Crystal	Symmetry	Functional	Reflectance (λ = 450 nm) [%]	Reflectance (λ = 550 nm) [%]	Reflectance (λ = 633 nm) [%]	Reflectance (λ = 650 nm) [%]
AlAu3Mg	Pmmm	r2SCAN	74	77	78	78
Al11PdCa	C2/m	r2SCAN	79	78	77	78
V6PtIn	Pm-3	r2SCAN	60	63	61	62
SnPtPdNi	P4/nmm	r2SCAN	51	54	58	59
Ca2Pd2Al	Immm	r2SCAN	50	61	62	62
La6CoIr2Au	R3	r2SCAN	46	49	53	54
Pt3Pd5	R-3m	r2SCAN	70	74	77	78
Rh9MoTi2	P4/mmm	r2SCAN	73	67	67	67
Pt14PdGe	Cmmm	r2SCAN	66	72	76	77
IrV	Cmcm	r2SCAN	62	63	62	62
Ga3NiY2	Cm	r2SCAN	48	48	52	52
HfCrCo4	F-43m	r2SCAN	57	60	60	60
Ca2HfPt4Ga3	P-4m2	r2SCAN	47	50	60	61
Zr3RhPt2Zn3	P-62m	r2SCAN	54	52	51	50
AlTi2O	P63/mmc	r2SCAN	55	54	54	55
Pd6ScCa	P4/mmm	r2SCAN	60	55	48	49